Calculated properties

According to HSE, a (10-11)-oriented surface of SrRuTaO6 (P312) (O-terminated, with O and Ru beneath, from the bulk band edges) has an ionization potential of 7.77 eV.
According to HSE, a (010)-oriented surface of orthorhombic Cu3AsS4 (CuAsS2-terminated, with Cu2S2 beneath, from the bulk band edges) has an ionization potential of 5.98 eV.
According to HSE, a (102)-oriented surface of SrCuTeF (P4/nmm) (CuF-terminated, with Te beneath, from the bulk band edges) has an ionization potential of 4.27 eV.
According to HSE, a (110)-oriented surface of c-Na3PSe4 (terminated by half a layer of Na, with Se beneath, from the bulk band edges) has an ionization potential of 4.64 eV.
According to HSE, the (01-11) surface of CaCu2F9 (P321) (ending in half a plane of F over F and F, from the bulk band edges) (remark: The work function lies outside the usual range, so it may be wrong; The electron affinity lies outside the usual range, so it may be wrong) has an ionization potential of 9.71 eV.
According to HSE, a (001)-oriented surface of BaGd2O4 (Pnma) (O-terminated, with O and Ba beneath, from the bulk band edges) has an ionization potential of 5.64 eV.
At the HSE level, a (001)-oriented surface of CuIn2PS2 (I-4m2) (terminated by half a layer of Cu, with S beneath, from the bulk band edges) shows an ionization potential of 5.65 eV.
At the r²SCAN level, a (101)-oriented surface of BaLa2ZnS5 (I4/mcm) (terminated by half a layer of S, with S and La beneath, from the bulk band edges) shows an ionization potential of 5.85 eV.
At the r²SCAN+rVV10 level, the (001) surface of Ba5Cd2Sb4O2 (C2/m) (ending in Cd over Sb, from the bulk band edges) shows an ionization potential of 3.87 eV.
At the HSE level, a (100)-oriented surface of orthorhombic SiSe2 (Se-terminated, with Si beneath, from the bulk band edges) shows an ionization potential of 6.22 eV.
According to r²SCAN, a (-111)-oriented surface of Cu4NiSi2S7 (P1) (Si-terminated, with S beneath, from the bulk band edges) has an ionization potential of 4.59 eV.
According to r²SCAN, a (10-10)-oriented surface of CsPb(CO3)F (P-6m2) (Cs-terminated, with 2 O beneath, from the bulk band edges) has an ionization potential of 3.62 eV.